At the PBEsol on r2SCAN+rVV10 geometries level, a free-standing (101) film of 8 cation layers cut from polar orthorhombic (Pca21) ZrO2 (polar axis c, with 1 NH3 taken up on each face per 37 Å² cell) (remark: not checked against measurements) shows an E(parent bulk) − E(monoclinic P21/c bulk) of 52.3 meV per cation.